Calculated properties

bare Mo(110) slab, reaction GaMe3 → C3H8Ga* + H* (by C-H scission; GaMe3 = trimethylgallium), 1.12 nm² cell, gas at 10 Pa
functional: transition-state theory on rev-vdW-DF2//r2SCAN+rVV10
remark: this method missed its lab check on sticking probabilities; a lower, reacted state exists; assumes that the H is carried off; with estimated vibrations
log10 of the net rate per site in s⁻¹ at 150 °C, ignoring competing reactions: 4.4
log10 of the net rate per site in s⁻¹ at 250 °C, ignoring competing reactions: 4.3
log10 of the net rate per site in s⁻¹ at 350 °C, ignoring competing reactions: 4.3
log10 of the net rate per site in s⁻¹ at 450 °C, ignoring competing reactions: 4.3

amorphous Al2O3 with 7.2 OH per nm², reaction O-H* + RuCp2 → O-Ru(C5H5)* + CpH (RuCp2 = bis(cyclopentadienyl)ruthenium), 1.11 nm² cell, gas at 10 Pa
functional: transition-state theory on r2SCAN+rVV10
remark: this method missed its lab check on sticking probabilities; one patch of a glass that a learned potential made; the slab has a lower form
log10 of the net rate per site in s⁻¹ at 150 °C, ignoring competing reactions: -15.9
log10 of the net rate per site in s⁻¹ at 250 °C, ignoring competing reactions: -13.0
log10 of the net rate per site in s⁻¹ at 350 °C, ignoring competing reactions: -11.0
log10 of the net rate per site in s⁻¹ at 450 °C, ignoring competing reactions: -9.5

Si-N bond breaking by H2O in the water-solvated Si(OH)3-NHCH3 cluster model of SiCN, 3 further explicit waters, in pure water, associative path
functional: r2SCAN-D4/SMD//B3LYP-D4
remark: this method missed its lab check; in ωB97M-V/SMD it lies below a neighboring minimum, so is no barrier from that side
Gibbs free energy of the first transition state (Si-O bond formation and H transfer) relative to the separated reactants at 25 °C: 30.7 kJ mol⁻¹
Gibbs energy ΔG at 25 °C of transition state 2 (2 hydrogen transfers) referenced to infinitely separated reactants: 22.1 kJ mol⁻¹

an O vacancy near the interface of Al2O3 on 4H-SiC(0001), 5.3 Å into the amorphous Al2O3 from interface 2, the C face, (000-1), of 4H-SiC against Al2O3, at a site bonded to 3 Al, Fermi level at the VBM of 4H-SiC, against O2 molecules
functional: HISS
remark: one site in one model; a lower structure may be missing; not checked against measurements
defect formation energy in charge state +2: 1.86 eV

free pair of neutral palladium and bismuth atoms, lowest electronic state found, spin-unrestricted
functional: scalar-relativistic r2SCAN
S² expectation value at an internuclear distance of 1.5 Å: 3.76
S² expectation value at an internuclear distance of 1.6 Å: 3.76
S² expectation value at an internuclear distance of 1.8 Å: 0.76
S² expectation value at an internuclear distance of 2 Å: 0.76
S² expectation value at an internuclear distance of 2.2 Å: 0.76
S² expectation value at an internuclear distance of 2.4 Å: 3.76

CH⁻ formation from C2H3 by gas-phase DEA with loss of neutral CH2, parent molecule: vinyl radical
functional: B2GP-PLYP-D3(BJ)//ωB97X-D3(BJ)
remark: not checked against measurements
thermochemical threshold at 0 K: 5.82 eV

elementary step SiH2SiH2_ad → 2 SiH2_ad on Si-terminated CoSi2(111)
functional: RPBE//rev-vdW-DF2
remark: not checked against measurements; a bond is so stretched that an adsorbate may be little more than its pieces
reaction energy with each species adsorbed separately: -0.07 eV

Co substituting for Ru at the Σ3 (111)[1-10] symmetric tilt grain boundary in CsCl-type RuAl, one solute atom per 0.62 nm²
functional: DFT (PBEsol)
remark: not checked against measurements; the fracture surfaces are metastable
Rice-Wang embrittlement energy per solute atom, signed negative for embrittlers and positive for cohesion enhancers, solute at its lowest-energy site on either fracture surface: -0.45 eV

monoclinic HfO2 in P21/c, Mg on Hf's site, charge -2, no free-carrier scattering, 1e20 defects/cm³, averaged over directions
functional: HSE06 (partly with r2SCAN force constants) + T-matrix and Boltzmann transport
remark: the same calculation in r2SCAN missed its lab check on dopants that give free carriers; the host's anharmonic force constants fit less well than usual
lattice thermal conductivity κL at 300 K in the mass-only approximation for defect scattering: 12.2 W/m·K

Si in Fd-3m, Mg on Si's site at the Lomer edge dislocation, Burgers vector 1/2⟨110⟩, line along ⟨110⟩, glide plane (001), core structure: 5/7 ring, one defect per 15.4 Å of line
functional: HSE06 on r2SCAN geometries
remark: the same calculation in r2SCAN missed its lab check; the crystal between the cell's cores is strongly sheared
defect–dislocation binding energy at EF = EV + 0.23 eV, positive for attraction: 1.76 eV
defect–dislocation binding energy at EF = EV + 0.93 eV, positive for attraction: 2.13 eV

TiN(100) (clean surface), reaction Ru(tmm)(CO)3 → Ru(tmm)(CO)2* + CO* (Ru(tmm)(CO)3 = tricarbonyl(trimethylenemethane)ruthenium) at a full inhibitor layer of ethanol (bound by EtOH → C2H5O* + ½ H2; 6.7 per nm²), 1.78 nm² cell
functional: rev-vdW-DF2//r2SCAN+rVV10
remark: not checked against measurements
transition-state energy referenced to the reactants at infinite separation: 2.16 eV
ΔETS, inhibited minus uninhibited surface, each at its best site: 2.46 eV
reaction energy to the adsorbed products, relative to the separated reactants: 1.05 eV

TiSi (titanium monosilicide) in Pnma, Pt_Ti center
functional: PBEsol + defect scattering theory
remark: not checked against measurements; only the initial slope, as a whole at.% may add far less
isotropic average of the dilute-limit defect resistivity per at.%: 183 μΩ cm per at.%